Simulation summary

When a (112̄0)-oriented trigonal SrSn₂Te₃ surface (#164) (11.3 Å thick) is calculated with revTPSS, the electron affinity χ is 3.49 eV.
When a (001)-oriented monoclinic RbHgBr₃ surface (#12) (10.2 Å thick) is calculated with r²SCAN, the IP is 6.65 eV.